HSE06 hybrid DFT gives Re2O7 [P212121, No. 19] a computed bandgap energy of 4.14 eV.

r²SCAN+rVV10 predicts that the 119Sn Mössbauer spectrum of Li2PbSnCl8 [P-1, No. 2] has an isomer shift at Sn nuclei (CaSnO3 or SnO2 standard) of 0.71 mm/s, a quadrupole splitting ΔE_Q of Sn of -0.89 mm/s, a principal component of the electric field gradient at the tin site of 10.5 ×10²¹ V/m² and a Sn-site field-gradient asymmetry parameter of 0.43.

r2SCAN meta-GGA gives Zr2Pt2Zn [P4/mbm, No. 127] a mean imaginary part of the interband dielectric function from 800 to 2500 nm of 44.

r2SCAN meta-GGA gives TlOs(SO4)2 [C2/m] a ΔE_f of -1.19 eV atom⁻¹.

r²SCAN+rVV10 predicts that (SeCl3)(AsF6) [P21/c, No. 14] has a n(Cl 3p) per atom summed over filled states of 5.0, an occupied Cl 3p band center relative to the valence band maximum of -1.21 eV, a n(F 2p) per atom summed over filled states of 5.6 and an occupied F 2p band center relative to the valence band maximum of -2.40 eV.

r2SCAN meta-GGA predicts that Au3In2 [P-3m1, No. 164] (remark: elastically unstable) has a density ρ of 12.8 g/cm³.

r2SCAN meta-GGA gives Y2MgGe2 [P4/mbm, No. 127] a modulus of rigidity (G) of 61.3 GPa, a Young's modulus of 146 GPa, a transverse contraction ratio of 0.19, a density ρ of 5.16 g/cm³, an inverse volume compressibility of 77.8 GPa and a universal elastic anisotropy index of 0.36.

r2SCAN meta-GGA predicts that SrPd2B2C [I4/mmm] has an interband contribution to ε_2 at 0.5 eV of 9.1, an interband contribution to ε_2 at 0.75 eV of 11, an interband contribution to ε_2 at 1 eV of 12, an interband contribution to ε_2 at 1.25 eV of 12, an interband contribution to ε_2 at 1.5 eV of 18 and an interband contribution to ε_2 at 2 eV of 15.

r2SCAN meta-GGA predicts that CuGaMo2O8 [C2/c, No. 15] has an elastic stiffness C44 of 61.5 GPa, an elastic stiffness C55 of 74.2 GPa, an elastic stiffness C66 of 34.7 GPa, an elastic stiffness C15 of 9.6 GPa, an elastic stiffness C25 of 11.4 GPa and an elastic stiffness C35 of 2.8 GPa.

r2SCAN meta-GGA predicts that VNi4P16 [C2/c, No. 15] has a ΔE_f of -0.35 eV atom⁻¹.

r2SCAN meta-GGA predicts that CrPd15Sb4 [P4/mmm] has an atomic volume of 16.0 Å3/atom.

r²SCAN shifted to the HSE06 gap gives KTl(SH)2 [I4/m, No. 87] a static refractive index n(0) of 2.18, an electronic part of the relative permittivity (ε_el) of 4.76, a n(589 nm) of 2.32, a birefringence Δn at long wavelengths of 0.044, an optical birefringence at 589 nm of 0.041 and an E_onset (direct absorption, α = 1/μm) of 2.97 eV.